DFT results

Crystal & Case & Functional & Remark & Result \\
\hline
anatase TiO$_2$ supercell of 8 formula units with 1 Sc substituting for Ti and 1 Cl for O & energetically most favorable arrangement found, no external stress, Cm space group, axes of the anatase parent cell with a ≤ b & LDA & not checked against measurements; functionals give different space groups & unit-cell edge length a 3.774 Å; b lattice parameter 3.853 Å; unit-cell edge length c 9.575 Å; unit-cell volume per formula unit (V/Z) 34.81 Å3; maximum deviation of the cell angles from 90° 0.8 ° \\
Hf$_{0.5}$Zr$_{0.5}$O$_2$ (polar orthorhombic Pca2₁) doped with Gd on 6.25% of the cation sublattice and charge-balanced by vacancies on 1.56% of O sites & (111)-oriented film at -1% biaxial strain, single Hf$_{15}$Zr$_{15}$Gd$_2$O$_{63}$ special quasirandom structure & PBEsol & not checked against measurements & unit-cell edge length a 5.230 Å; unit-cell parameter b 5.038 Å; cell parameter c 5.081 Å \\
wz-AlN:Ga,Y with 8.33% Ga and 8.33% Y as percentages of all cation sites & no applied stress, one SQS realization with cell contents Al$_{40}$Ga$_4$Y$_4$N$_{48}$ & HSE06 & not checked against measurements & unit-cell edge length a 3.170 Å; cell parameter c 5.047 Å \\
anatase TiO2 with 1 Zr for Ti in 8 formula units & (001) film at 0% biaxial strain, space group P-42m, the ideal anatase cell's axes a ≤ b & LDA & not checked against measurements & unit-cell edge length a 3.768 Å; b lattice parameter 3.768 Å; unit-cell edge length c 9.634 Å; unit-cell volume per formula unit (V/Z) 34.20 Å3 \\